formula & symmetry & system & measured & theory & remark & result \\
\hline
4H-SiC & - & migration of the phosphorus interstitial, path: the lowest for long-range travel within one plane, charge +3 & - & DFT-PBEsol & not checked against measurements & migration barrier 1.00 eV \\
C₃≡Si• defect near the nitrided SiO$_{2}$/4H-SiC interface on the (0001) and (000-1) faces & - & 0.7 Å into the 4H-SiC from interface 1, the Si face, (0001), of 4H-SiC against nitrided SiO2, total charge 0, reaction: Si• + HF → Si-F + H & - & RPBE + transition-state theory with a kT/h prefactor & one path at one site in one model; the reactants have a lower arrangement; not checked against measurements & common logarithm of the forward rate coefficient in s⁻¹, with zero-point correction, at 125 °C 4.6; common logarithm of the forward rate coefficient in s⁻¹, with zero-point correction, at 400 °C 8.2 \\
reaction Ti(cyclo[CCHCHCHCH])* → Ti* + cyclo[CCHCHCHCH]* on Si-terminated C54-TiSi2(111) & - & - & - & r²SCAN+rVV10//rev-vdW-DF2 & this method puts whole depositions too far uphill; the surface itself rearranges & reaction energy at infinite separation of the adsorbed species 1.46 eV \\
fluorine substituting for selenium in a free-standing 2H Janus WSSe single layer & - & - & - & DFT-HSE06 & not checked against measurements & neutral defect formation energy referenced to F$_{2}$ gas and solid Se -0.37 eV \\
CaF2 & Fm-3m & interstitial Ta & - & DD-RSH-CAM & a lower state may be missing; this method missed its lab check on levels & 0–0 transition energy for hole capture starting from charge state +3 6.75 eV; Franck–Condon relaxation energy on hole trapping by the +3 charge state 2.20 eV; mean phonon energy E$_{ph}$ for capture of a hole by the +3 charge state 52 meV; lower bound on the Huang–Rhys factor S for hole capture in charge state +3 42.3; classical barrier for nonradiative hole capture in charge state +3 2.35 eV; PL peak position for radiative hole capture by the +3 charge state 4.55 eV \\
gas-phase reaction AlH2I → AlI + H2 & - & - & - & rev-vdW-DF2//PBE0-D3(BJ) & not checked against measurements & Δ$_{r}$H(298 K) 50.9 kJ/mol \\
SrO termination of the clean tetragonal SrTiO$_{3}$(001) surface & - & etch step *Sr + *OH + HF(g) → *Sr-F + H2O(g) (HF turning OH into H2O, with its F going to Sr; once the site has reacted with 1 HF), 1.21 nm² cell & - & r²SCAN+rVV10 & - & d(Sr–F) of the new bond in the product 2.38 Å \\
magnesium-doped wurtzite ZnO (66.7% of cation sites) & - & (0001) film at +2% biaxial strain, one quasi-random Mg32Zn16O48 cell & - & DFT (LDA) & not checked against measurements & clamped static relative permittivity perpendicular to the c axis 6.49; low-frequency dielectric constant for E ∥ c, clamped cell 8.70 \\
monoclinic HfO$_{2}$ & - & lithium interstitial (Li$_\text{i}$), charge 0, spin 1/2, about C1 symmetry, nucleus: Hf with 7 O at 2.05 to 2.23 Å, 3.3 Å from the atom with the most spin & - & DFT-HSE06 & hardly checked against measurements for such a metal; this charge is never the stable one; the orbital term is left out, and may be large; the isotropic part lacks core polarization & smallest-magnitude principal value of the ¹⁷⁷Hf hyperfine tensor 15.1 MHz; hafnium-177 hyperfine interaction tensor eigenvalue with the middle absolute value 17.4 MHz; largest-magnitude principal value of the ¹⁷⁷Hf hyperfine tensor 18.0 MHz \\
HfZrO4 & P21 & interstitial F, an ordered alloy & - & DFT-r2SCAN & - & Q$_{Bader}$(F), q = -1 -0.80 e \\
amorphous In-Zn oxide (In:Zn = 1:3) & - & O atom (bonded to 3 In and 1 Zn; 3.40 Å from the defect) at interstitial H (charge -1; as a hydroxyl; nearest metals Zn at 2.3 Å, Zn at 2.5 Å, Zn at 2.6 Å, In at 2.7 Å and Zn at 3.0 Å) & - & HSE06 on r²SCAN geometries & such values missed their lab check; a learned potential made the glass; it may ionize in a larger cell; metals trap two of the electrons, and in HSE06 such forms are almost never as stable as charge +1 & ¹⁷O quadrupolar coupling constant C_Q 3.61 MHz \\
a-InGaZnO (In:Ga:Zn = 2:1:1) & - & H atom (of a hydroxyl; nearest O at 0.993 and 1.77 Å; its O has Zn at 2.01 Å (which has 4 O), In at 2.29 Å (6 O), In at 2.40 Å (5 O)) at interstitial H (charge +1; as a hydroxyl; nearest metals Zn at 2.3 Å, Zn at 2.3 Å, In at 2.6 Å, Ga at 2.8 Å and In at 3.0 Å) & - & HSE06 on r²SCAN geometries & such values missed their lab check, which had only other elements; a learned potential made the glass & ²H C_Q 0.215 MHz; quadrupolar asymmetry 0.03 \\
HfO2 on In-terminated InAs(001) & - & model's 40 As atoms bonded to four In in the InAs in a stack & - & PBEsol on HSE06 geometries & atoms' shifts narrowly missed their lab check; one small model of the interface & mean initial-state As 3d binding energy shift relative to the average in the InAs interior -0.02 eV; lower end of the range of initial-state As 3d binding energy shifts from the average line inside the InAs -0.34 eV; maximum initial-state As 3d binding energy shift relative to the average line inside the InAs 0.16 eV \\
Al & Fm-3m & Al vacancy at the coherent twin boundary on (111) & - & r²SCAN (VASP) & - & ΔV$_{rel}$ at a site remote from the fault plane -3.6 Å3 \\
Cl⁻ formation from gaseous TiCl$_{4}$(CO) by electron-induced ion-pair dissociation, leaving TiCl$_{3}$(CO)⁺ & - & - & - & B2GP-PLYP-D3(BJ)//ωB97X-D3(BJ) & not checked against measurements & thermodynamic energy threshold E$_{thr}$ at 0 K 7.84 eV \\
the reaction 3 AlH3(N(CH3)3)(g) + Ni(CH2CHCH2)2(g) → NiAl3(s) + 3 N(CH3)3(g) + 2 CH3CHCH2(g) + 7/2 H2(g) & - & - & - & ωB97M(2) with measured sublimation enthalpies and rev-vdW-DF2's formation energy of the solid & the same calculation in ωB97M-V missed its lab check & reaction enthalpy at 298 K -1.64 eV \\
AlH2(Me-amd) adsorbed on Al-terminated RuAl(100) & - & Me-amd: N,N'-dimethylacetamidinate & - & optB88-vdW//rev-vdW-DF2 & the same calculation in rev-vdW-DF2 missed its lab check & E$_{ads}$ (negative if bound) -2.49 eV; reaction energy to form it from solid aluminum and gaseous CH$_{4}$, NH$_{3}$ and H$_{2}$ 1.35 eV \\
gas-phase dissociative electron attachment e⁻ + InMeI2 → InMeI + I⁻ & - & - & - & ωB97M-V//ωB97X-D3(BJ) & not checked against measurements & thermodynamic energy threshold E$_{thr}$ at 0 K -0.14 eV \\
the gas-phase reaction Mo(CH2CHCH2)Cp(CO)2 → MoCp(CO)2 + CH2CHCH2 & - & - & - & r²SCAN+rVV10//PBE0-D3(BJ) & not checked against measurements; a ground state's spin is unsure & Δ$_{r}$H(298 K) 319.8 kJ/mol \\
gas-phase dissociation SnCl2(OMe)⁻ → SnCl(OMe) + Cl⁻ & - & - & - & ωB97M-V//ωB97X-D3(BJ) & not checked against measurements & 0 K dissociation energy 2.04 eV \\
wurtzite Al$_{0.75}$Sc$_{0.25}$N:Hf with 6.25% cation-site substitution and 2.08% of cation sites vacant for charge compensation & - & (0001) film at -2% biaxial strain, one quasi-random Al32Sc12Hf3N48 cell, single domain & - & r²SCAN+rVV10 & not checked against measurements & C11 322 GPa; C12 170 GPa; C13 132 GPa; C33 247 GPa; C44 93 GPa \\
clean Cu(111) surface & - & one impact of a neutral 5 eV H atom, incident along the normal, on a line that passes 0.71 Å from Cu at the top and 1.90 Å from Cu at the top, slab at 0 K, depths below the host's highest atom, negative above it & - & r²SCAN molecular dynamics & the total energy wasn't well conserved; one trajectory, not a mean; leaves out the loss to the electrons, which may be larger & kinetic energy (KE) of the bombarding particle after 9.8 fs 6.06 eV; kinetic energy (KE) of the bombarding particle after 11.7 fs 5.66 eV; kinetic energy (KE) of the bombarding particle after 13.5 fs 6.56 eV; kinetic energy (KE) of the bombarding particle after 15.9 fs 3.56 eV; kinetic energy (KE) of the bombarding particle after 17.9 fs 6.85 eV; kinetic energy (KE) of the bombarding particle after 19.6 fs 6.12 eV \\
missing O atom at the (100) 180° domain wall of ferroelectric orthorhombic Hf$_{0.5}$Zr$_{0.5}$O$_{2}$ (space group Pca2₁) & - & with the tetragonal pattern reversed and the polar layers in register, cations ordered in planes that alternate along c, charge +2, defect at (0.25, 0.25, 0.25) of the non-polar parent's cell, 4-fold O site, one defect per 51 Å² of wall, wall moving with oxygen crossing the cation plane & - & r²SCAN on r²SCAN+rVV10 geometries & not checked against measurements; the wall slides freely from some places; a well on the path isn't counted; uncorrected for its images' field, which can attract the wall & highest overall energy barrier for domain-wall motion past the defect in the easier direction 0.469 eV; overall DW propagation barrier across the defect site (harder direction) 0.531 eV \\
C14 Laves phase CsNa$_{2}$ & - & - & a = 7.861, c = 13.062 Å (MgZn2 type (C14)) & DFT-r2SCAN & - & cell parameter a 7.875 Å; unit-cell edge length c 13.075 Å \\
gas-phase reaction InHF2 → InHF + F & - & - & - & a collision-limit estimate on ωB97M(2)//PBE0-D3(BJ) & not checked against measurements & log10 of the upper limit to the high-pressure-limit rate constant (s⁻¹) at 200 °C -34.3; log10 of the upper limit to the high-pressure-limit rate constant (s⁻¹) at 300 °C -25.3; log10 of the upper limit to the high-pressure-limit rate constant (s⁻¹) at 400 °C -19.0 \\
beta-Si$_{3}$N$_{4}$ & #176 & substitutional rhodium on the silicon site (RhSi), with the pure elements as reservoirs & - & r²SCAN with HSE06 band edges & not checked against measurements & formation energy ΔE$_{f}$ with the Fermi level at the center of the bandgap 7.07 eV; favoured charge state with the Fermi energy at the middle of the band gap -1 e \\
the gas-phase dissociative ionization e⁻ + Pd(allyl)F → PdF + allyl⁺ + 2 e⁻ & - & - & - & B2GP-PLYP-D3(BJ)//ωB97X-D3(BJ) & not checked against measurements & thermodynamic energy threshold E$_{thr}$ at 0 K 11.05 eV \\
dissociative (e,2e) reaction of gas-phase YH$_{2}$(OH) leading to neutral YH(OH) and the H⁺ ion & - & - & - & ωB97M-V//ωB97X-D3(BJ) & not checked against measurements & thermodynamic energy threshold E$_{thr}$ at 0 K 16.55 eV \\
gas-phase dissociative ionization e⁻ + Si(NMe2)3 → Si(NMe2)2 + NMe2⁺ + 2 e⁻ & - & - & - & ωB97M-V//ωB97X-D3(BJ) & not checked against measurements; a ground state's spin is unsure; the ion is taken intact, though it has a lower isomer & thermodynamic energy threshold E$_{thr}$ at 0 K 10.70 eV \\
an O vacancy near the interface of amorphous HfO2 on amorphous InGa3Zn2O8 & - & 2.5 Å into the amorphous InGa3Zn2O8 from interface 1, total charge +1, reaction: H in the O vacancy → the vacancy + H on a nearby anion & - & r²SCAN + transition-state theory with a kT/h prefactor & one path at one site in one model; not checked against measurements & common logarithm of the forward rate coefficient in s⁻¹, with zero-point correction, at 125 °C 4.3; common logarithm of the forward rate coefficient in s⁻¹, with zero-point correction, at 400 °C 8.1; log10 k$_{r}$ (s⁻¹, ZPE-corrected, T = 125 °C) 6.2; log10 k$_{r}$ (s⁻¹, ZPE-corrected, T = 400 °C) 9.2 \\
a-InGaZnO (In:Ga:Zn = 10:1:1) & - & O atom (neighbours Ga at 1.88 Å (which has 4 O), In at 2.19 Å (6 O), In at 2.21 Å (5 O), In at 2.43 Å (5 O); 3.59 Å from the defect) at interstitial H (charge -1; as H on metal; nearest metals In at 1.9 Å, In at 2.2 Å, In at 2.5 Å, In at 3.4 Å and In at 3.6 Å) & - & DFT-r2SCAN & such values missed their lab check; a learned potential made the glass; usually not the lowest form at this charge; includes a lasting rearrangement of the glass & ¹⁷O quadrupolar coupling constant C_Q -3.36 MHz; quadrupolar asymmetry 0.58 \\
a-CaMgSi$_{2}$O$_{6}$ & - & reaction Mg-O + H2O → Mg-OH + H-O of one molecule with one Mg-O bond, mean over 3 typical bonds & - & rev-vdW-DF2 on r²SCAN+rVV10 geometries & barely checked against measurements; a learned potential made the glass; probably about 0.2 eV too low, to judge by coupled cluster on molecules; the search is unsure in glasses with a metal; at some sites the attacked bond doesn't fully break & barrier height ΔE‡ relative to the infinitely separated molecule and glass 1.05 eV \\